1. TiVC2 (P4/mmm): MACE-MPA-0 (machine-learned potential) stiffness matrix element C44 156.7 GPa, Poisson's ratio (Voigt–Reuss–Hill average) 0.242, longitudinal wave velocity of the polycrystalline aggregate 10.34 km s⁻¹, S-wave velocity of the polycrystalline material 6.028 km s⁻¹, Debye temperature from elastic constants 940.5 K
2. 2H-silver aluminate: PET-OMAD-S (machine-learned potential) average κ_L at room temperature 39.16 W/(m K), in-plane (⊥ c) lattice thermal conductivity at room temperature 42.20 W/(m K), c-axis component of the lattice thermal conductivity tensor at room temperature 33.06 W/(m K), κ_l,avg (300 K, no isotope scattering) 39.61 W/(m K)
3. Pt2GeSi (P4/mmm): PBE enthalpy of formation -0.2 eV atom⁻¹
4. ZrPtGe (F-43m): PBEsol on HSE06 bands + SOC 300 K electron mobility averaged over x, y and z 65.37 cm² V⁻¹ s⁻¹, electron mobility μ_e in the loading direction at room temperature 65.37 cm² V⁻¹ s⁻¹, electron mobility μ_e at room temperature averaged over directions normal to the stress axis 65.37 cm² V⁻¹ s⁻¹, direction-averaged hole drift mobility at room temperature 179.0 cm² V⁻¹ s⁻¹, longitudinal hole mobility μ_h (along the stress, T = 300 K) 179.0 cm² V⁻¹ s⁻¹, mean hole mobility transverse to the applied stress at room temperature 179.0 cm² V⁻¹ s⁻¹